Simulation summary

According to ωB97M-V/SMD//B3LYP-D4, the aqueous cleavage of the Ge-Ge bond of Ge(GeH3)F2-GeH3 (a cluster model of germanium) by HF2⁻ (3 further explicit waters, etchant at 1 mol/L, associative path) (remark: this method missed its lab check; the vibrations don't confirm a saddle; B3LYP-D4 and ωB97M-V disagree, so the saddle may be misplaced; ωB97M-V's barriers for Ge and SiGe are far above those from measured etch rates) has a Gibbs energy barrier at 25 °C (largest rise from the reactants or any minimum reached first) of 127.8 kJ/mol, a log10 of the Eyring rate per bond in s⁻¹ (25 °C, 1 mol/L of etchant) of -9.6 and a log10 of the second-order Eyring rate constant per bond in L mol⁻¹ s⁻¹ (25 °C, dilute limit) of -9.6. According to ωB97M-V/C-PCM//B3LYP-D4, the scission of the Si-N bond of Si(NH2)2F-NHSiH3 (a Si3N4 model cluster) by HF2⁻ in aqueous solution (2 added explicit waters, c(etchant) = 1 mol/L, along the associative path) (remark: this method missed its lab check; probably overstates the barrier, as another protonated group would leave first; ωB97M-V's Si-N barriers are far below those from measured etch rates) has a Gibbs energy barrier at 25 °C (largest rise from the reactants or any minimum reached first) of 60.6 kJ/mol and a log10 of the Eyring rate per bond in s⁻¹ (25 °C, 1 mol/L of etchant) of 2.2. According to ωB97M-V/SMD//B3LYP-D4, the aqueous cleavage of the Si-O bond of Si(OH)-O at a corner of the cage Si4O6, whose other corners bear H (a cluster model of SiO2) by OH⁻ (3 further explicit waters, etchant at 1 mol/L, associative path) (remark: this method missed its lab check) has a Gibbs energy barrier at 25 °C (largest rise from the reactants or any minimum reached first) of 64.9 kJ/mol, a log10 of the Eyring rate per bond in s⁻¹ (25 °C, 1 mol/L of etchant) of 1.4 and a log10 of the second-order Eyring rate constant per bond in L mol⁻¹ s⁻¹ (25 °C, dilute limit) of 7.7. At the ωB97M-V/SMD//B3LYP-D4 level, hydrolytic cleavage of the yttrium–oxygen bond of the Y2O3 model compound Y(OH)F(H2O)-OY(OH)2(H2O) by H3O⁺ in aqueous acid (hydrolysis in 1 M etchant with 3 extra explicit solvent waters) (remark: this method missed its lab check; the metal has fewer neighbors than in many solids, so may react far more easily than its film; the metal may hold too few waters; ωB97M-V's barriers on metals are below measured ones; forms with a further bridge, which can be much lower, were left out) shows a Gibbs energy barrier at 25 °C (largest rise from the reactants or any minimum reached first) of 44.0 kJ/mol and a log10 of the Eyring rate per bond in s⁻¹ (25 °C, 1 mol/L of etchant) of 5.1. According to ωB97M-V/C-PCM//B3LYP-D4, the aqueous cleavage of the Si-C bond of SiF3-CH(SiH3)2 (a cluster model of SiC or SiCO) by HF (3 further explicit waters, etchant at 1 mol/L, an alternative to the lowest path found, associative path) (remark: this method missed its lab check) has a Gibbs energy barrier at 25 °C (largest rise from the reactants or any minimum reached first) of 163.6 kJ/mol. At the ωB97M-V/SMD//B3LYP-D4 level, the wet-etch step in which aqueous HF2⁻ breaks the Si-O bond of the SiO2 cluster model Si(OH)3-OSi(OH)3 (4 added explicit waters, c(etchant) = 1 mol/L, along the associative path) (remark: this method missed its lab check) shows a Gibbs energy barrier at 25 °C (largest rise from the reactants or any minimum reached first) of 42.8 kJ/mol, a log10 of the Eyring rate per bond in s⁻¹ (25 °C, 1 mol/L of etchant) of 5.3 and a log10 of the second-order Eyring rate constant per bond in L mol⁻¹ s⁻¹ (25 °C, dilute limit) of 6.8. At the LC-ωPBE-D3(BJ)/SMD//B3LYP-D4 level, the aqueous cleavage of the Si-O bond of Si(CH(CH3)2)(OH)2-OSiH3 (a cluster model of a low-k film or a silane's monolayer) by HF with H3O⁺ (3 further explicit waters, etchant at 1 mol/L, its parts already together, a second alternative to the lowest path found, associative path) (remark: this method missed its lab check; a structure keeps a stray imaginary mode) shows a Gibbs energy barrier at 25 °C (largest rise from the reactants or any minimum reached first) of 79.4 kJ/mol. At the ωB97M-V/C-PCM//B3LYP-D4 level, Si–Cl bond cleavage by F⁻ in Si(SiH3)3–Cl (a cluster model of halogen-etched silicon) in aqueous solution (3 added explicit waters, c(etchant) = 1 mol/L, along the associative path) (remark: this method missed its lab check; rough, as its top isn't a saddle) shows a Gibbs energy barrier at 25 °C (largest rise from the reactants or any minimum reached first) of 34.8 kJ/mol and a log10 of the Eyring rate per bond in s⁻¹ (25 °C, 1 mol/L of etchant) of 6.7. According to ωB97M-V/SMD//B3LYP-D4, the aqueous cleavage of the Sn-O bond of Sn(OH)3-OSn(OH)2CH3 (a cluster model of a tin-oxo resist) by water (3 extra explicit H2O, pure water, hydrolysis reaction) (remark: this method missed its lab check; the metal has fewer neighbors than in many solids, so may react far more easily than its film; the metal may hold too few waters; ωB97M-V's barriers on metals are below measured ones; forms with a further bridge, which can be much lower, were left out) has a Gibbs energy barrier at 25 °C (largest rise from the reactants or any minimum reached first) of 40.8 kJ/mol and a log10 of the Eyring rate per bond in s⁻¹ (25 °C, in pure water) of 5.6. At the PBE0-D3(BJ)/SMD//B3LYP-D4 level, the Si-C hydrolysis step in acidic wet etching of low-k OSG (modeled by the Si(OH)2F-CH3 cluster) with aqueous H3O⁺ (3 added explicit waters, c(etchant) = 1 mol/L, along the associative path) (remark: this method missed its lab check; probably too high, as the hydronium must stay beside the bond) shows a Gibbs energy barrier at 25 °C (largest rise from the reactants or any minimum reached first) of 188.3 kJ/mol and a log10 of the Eyring rate per bond in s⁻¹ (25 °C, 1 mol/L of etchant) of -20.2. According to PBE0-D3(BJ)/SMD//B3LYP-D4, the aqueous Ge(OH)3-OSi(OH)3 + HCl reaction (Ge–O cleavage, SiGe oxide cluster model) (3 extra explicit H2O, [preassociated etchant] = 1 M, associative mechanism) (remark: this method missed its lab check) has a Gibbs energy barrier at 25 °C (largest rise from the reactants or any minimum reached first) of 30.0 kJ/mol and a log10 of the Eyring rate per bond in s⁻¹ (25 °C, 1 mol/L of preassociated etchant) of 7.5. According to PBE0-D3(BJ)/SMD//B3LYP-D4, aqueous-phase Ga–O bond scission via O-attack of NH2OH on the Ga2O3 model cluster Ga(OH)2(H2O)-OGa(OH)2(H2O) (3 additional explicit waters, etchant concentration 1 mol/L, via initial coordination of the entering group to the metal) (remark: this method missed its lab check; the metal has fewer neighbors than in many solids, so may react far more easily than its film; the metal may hold too few waters; ωB97M-V's barriers on metals are below measured ones; forms with a further bridge, which can be much lower, were left out) has a Gibbs energy barrier at 25 °C (largest rise from the reactants or any minimum reached first) of 41.0 kJ/mol and a log10 of the Eyring rate per bond in s⁻¹ (25 °C, 1 mol/L of etchant) of 5.6.